First-principles data

Task: estimate the r2SCAN meta-GGA result for Cs7RbMg4(SeO4)8·24H2O (P1).
Answer: magnetic moment 0.00 μ_B/atom

Task: estimate the r2SCAN meta-GGA result for orthorhombic TiRuAs (Ima2) (remark: the magnetic order is undecided).
Answer: magnetic moment 0.10 μ_B/atom